Computed values

HSE predicts that the (001) facet of RhNbO₄ (rhodium niobium oxide) (P2/c, #13) (12.8 Å film) has an ionization energy of 6.8 eV.
r²SCAN gives the (110) surface of Sc5Al3 (P4/mmm) (4.4 Å film) a density of states within about 0.2 eV of the Fermi level of 1.268 states/eV per atom.
r²SCAN gives the (001) facet of Ti₄VN₄ (titanium vanadium nitride) (I4/m, #87) (4.2 Å film) a surface energy of 1.7 J/m2.
HSE predicts that a palladium-on-silver substitution (13-fold site) in Ag-Cu compound Ag₂Cu (P4/nmm, #129) (1 in 16) has a density of states within about 0.4 eV of the Fermi level of 0.239 states/eV per atom.
HSE gives a neutral F vacancy (3-fold site) in MgAgF4 (P21/c) (24-atom cell) a density of states within about 0.4 eV of the Fermi level of 0.184 states/eV per atom.
optB86b-vdW predicts that Ge3 Sb2 Se3 Te3 (P1, #1) (remark: doubtful: the average over energy may be far from the value at the Fermi level itself, and can even change the other way) has a density of states within about 0.4 eV of the Fermi level of 0.244 states/eV per atom.
PET-OMat-S (machine-learned potential) predicts that As3 Ca2 Cu8 Sb1 (Amm2, #38) has a volume of 17 Å³/atom.
MACE-MPA-0 (machine-learned potential) predicts that a tellurium-on-lithium substitution in ferroelectric lithium niobate (1 in 8) has a substitution energy of 5.3 eV.
SCAN+rVV10 gives Al substituting for Pt (11-fold site) in Pt2Si (P31m) (1 in 18) a density of states within about 0.4 eV of the Fermi level of 0.191 states/eV per atom.
HSE predicts that the Y-Au-Bi compound YAuBi₂ (P4/nmm, #129) has a density of states within about 0.2 eV of the Fermi level of 0.332 states/eV per atom.
GGA-PBEsol predicts that the (101̄1) indium(I) selenide surface (P3̄m1, #164) (8.9 Å film) has a surface energy of 0.4 J/m2.
GGA-PBEsol predicts that a neutral silicon-on-bismuth antisite in a sheet of Bi1 Si1 Te3 (30-atom cell) (remark: doubtful) has a net spin moment of the cell of 0.500 μB and a largest spin moment on one atom of 0.097 μB.
PBEsol+SOC predicts that the (101̄0) facet of Ru-Ir-Co compound RuIr₂Co₂ (P3̄m1, #164) (4.6 Å film) has a density of states within about 0.2 eV of the Fermi level of 1.424 states/eV per atom, a largest spin moment on one atom of 1.857 μB and a largest orbital moment on one atom, in size of 0.143 μB.
r²SCAN gives the (010) Pb3 S2 Sn2 Te3 surface (Cm, #8) (8.7 Å film) an ionization energy of 4.6 eV.
HSE gives VNiSi (Pnma) (remark: doubtful: it includes the strain energy of another functional's geometry) a formation energy of -0.6 eV/atom.
HSE gives the (100) Pb4 Se3 Te1 surface (Imm2, #44) (12.4 Å film) a calculated band gap of 1.1 eV.
optB88-vdW predicts that the (010) facet of Sc₂Pt₄AlGe (scandium platinum aluminum germanide) (Amm2, #38) (8.8 Å film) has a density of states within about 0.2 eV of the Fermi level of 0.440 states/eV per atom.
PET-OMat-S (machine-learned potential) gives Sc₂InAlN₄ (scandium indium aluminum nitride) (P4mm, #99) (remark: without LO-TO splitting) a highest zone-center phonon frequency of 725 cm-1.
MVS predicts that a neutral iron-on-silicon antisite (next to 1 Fe and 2 Si) in Fe₂Hf₃Si₄ (iron hafnium silicide) (C2/m, #12) (36-atom cell) (remark: doubtful: the cells may be in different spin or electronic states, so their differences needn't come from the stated change) has a density of states within about 0.4 eV of the Fermi level of 0.541 states/eV per atom and a net spin moment of the cell of 12.54 μB.
GGA-PBEsol gives V8Mo3 (C2/m) (remark: without LO-TO splitting) a highest zone-center phonon frequency of 288 cm-1.
r²SCAN predicts that the (101) facet of Nb-Ir compound NbIr (P4/mmm, #123) (4.6 Å film) has a mean distance to the nearest neighbour of 2.624 Å, a distance between the film's outermost nuclei of 2.484 Å and a shortest distance between two atoms of 2.624 Å.
r2SCAN+SOC predicts that an aluminum-on-gallium substitution (next to 3 Pd, 2 Pt and 6 Ti) in Ti-Pt-Pd-Ga compound Ti₂PtPdGa₂ (P6̄m2, #187) (1 in 12) (remark: doubtful: it includes the strain energy of another functional's geometry) has a substitution energy of -0.2 eV.
MS0 gives a phosphorus-on-oxygen substitution (next to 1 Mg and 3 Nb) in Mg₃Nb₆O₁₁ (magnesium niobium oxide) (P3̄m1, #164) (1 in 22) (remark: doubtful: it includes the strain energy of another functional's geometry) a substitution energy of 5.8 eV.
r²SCAN predicts that a (110) film of Zr2MoCu (about 7 Å thick, with Ni for the outermost Cu) has a work function of 4.2 eV.
PET-OMAD-S (machine-learned potential) gives the Ca-Cu-Sn compound CaCuSn (P6̄2m, #189) a bulk modulus of 59 GPa.
GGA-PBEsol gives Lu₂PdPtSi₂ (lutetium palladium platinum silicide) (Pc, #7) (remark: doubtful: it relaxed to a cell whose proportions differ from the given one's by over 8%) a volume of 19 Å³/atom.
GGA-PBEsol gives a manganese-on-chromium substitution in A15 Cr₃Rh (1 in 24) (remark: doubtful) a lattice constant a of 4.576 Å, a mean distance from the doped site to its 14 nearest neighbours of 2.656 Å and a change in volume per atom of 0.204 %.
HSE gives Sr₂IrAuC (strontium iridium gold carbide) (P4/mmm, #123) a density of states within about 0.4 eV of the Fermi level of 0.293 states/eV per atom.
r²SCAN gives Zn5NiSe8 (F-43m) a lattice constant a of 10.53 Å, a density of 5.792 g/cm³, a mean distance to the nearest neighbour of 2.406 Å and a mean distance from Zn to its 4 nearest neighbours of 2.538 Å.
GGA-PBEsol predicts that Bi1 F1 O2 Pb1 (P2₁/m, #11) has a calculated widest gap near the Fermi level of 2.159 eV and a calculated gap between filled and empty levels of 2.159 eV.
SCAN+rVV10 predicts that a carbon-on-gallium substitution in hexagonal YGaO₃ (P6₃cm, #185) (1 in 6) (remark: doubtful) has a net spin moment of the cell of 0.465 μB and a largest spin moment on one atom of 0.073 μB.
HSE gives Mo substituting for Si in Si (Ia-3) (1 in 64) (remark: doubtful: a hybrid seldom loses a moment, so this one has probably kept a false state from its start) a calculated gap between filled and empty levels of 0.145 eV, a net spin moment of the cell of 0.000 μB and a largest spin moment on one atom of 1.078 μB.